Computed values

NiScMg [I4mm, no. 107] / GGA-PBEsol / K0: 67 GPa
Au4ZrMg2Ge [P4/mmm, no. 123] / r²SCAN / cell volume per atom: 18.3 A^3/atom
ordered Cd0.5Hg0.5S0.5Te0.5 [Pmm2, no. 25], ε_biax = +1.6% in the (001) plane, all other strains zero / GGA-PBEsol / wavenumber of the lowest-lying optical phonon at the Brillouin zone centre (negative if imaginary): 17.10 1/cm
Sn3Pb2Si3 [P3m1] / r²SCAN / E_form: 0.27 eV per atom
Y2InTaO7 [Ama2] / GGA-PBEsol / low-frequency dielectric constant: 40.1
Y2Ga2AlN5 [R-3m] / LDA / conduction-band effective mass: 0.32 m_0
CuMnP4 [P2/m, no. 10] / r²SCAN / average DOS within approximately ±0.2 eV of the Fermi level: 0.339 states/eV per atom
Ta2Hf2C3 [I4/mmm, no. 139] / GGA-PBEsol / K0: 252 GPa
cubic barium lead oxide [Pm-3m, no. 221] / LDA / highest zone-center phonon frequency of the computed cell: 683.7 1/cm
Ag2BaSiSTe3 [Cm, no. 8] / r2SCAN+rVV10 / directionally averaged hole effective mass (harmonic mean): 0.398 m_0
Al3NiMo2 [R-3m, no. 166] / HSE / C33: 443.5 GPa / C44: 128.2 GPa / Poisson's ratio νH in the Hill approximation: 0.215 / longitudinal wave velocity of the polycrystalline aggregate: 7.437 km/s / aggregate shear-wave velocity VS: 4.480 km/s / Debye temperature from elastic constants: 617.4 K
AlAuInSc [Pmmm, no. 47], constrained to the ScInGaAl lattice / GGA-PBEsol (remark: without LO-TO splitting) / ω_max(Γ): 286 1/cm
PtIrMg4Si2 [P-6m2, no. 187], constrained to the Mg4IrPtAl2 lattice / HSE / calculated bandgap energy: 0.00 eV
MgSbS2Br [C2/m] / GGA-PBEsol / low-frequency dielectric constant: 24.2
chalcopyrite silver gallium disulfide [I-42d, no. 122], +1.5% biaxial strain parallel to (110) / HSE / wavenumber of the lowest-lying optical phonon at the Brillouin zone centre (negative if imaginary): 40.50 1/cm
RuMnAs4 [P2/m, no. 10] / MACE-MPA-0 (machine-learned potential) / cell volume per atom: 16.9 A^3/atom